Simulation summary

Compound	Space group	Method	Result
Sc4CI5	C2/m	r2SCAN+rVV10	highest plasma frequency 2.51 eV; ratio of the highest to the middle plasma frequency 2.7
RbPd4H3	P4/mmm	DFT-PBEsol	density 7.25 g/cm³; states at Fermi level 0.56 per eV per atom
ThRu2Si2	I4/mmm	DFT-r2SCAN	phonon-limited resistivity at 300 K along the best direction 10.33 μΩ cm; ratio of the highest to the lowest resistivity by direction 2.70; phonon-limited resistivity at 77 K by Ziman's formula in r2SCAN 2.80 μΩ cm; rise of the phonon-limited resistivity with temperature at 300 K in r2SCAN 0.373 % per K; Drude lifetime of the electrons at 300 K in r2SCAN 13.6 fs; plasma energy in r2SCAN 4.49 eV
CdReCO6	P-1	DFT-r2SCAN	density 4.36 g/cm³; cohesive energy 5.23 eV/atom